formula & symmetry & method & remark & highest Γ-point phonon frequency [cm⁻¹] \\
\hline
Al3 Ga2 In1 Sb6 & #25 & PET-OMAD-S (machine-learned potential) & without LO-TO splitting & 324 \\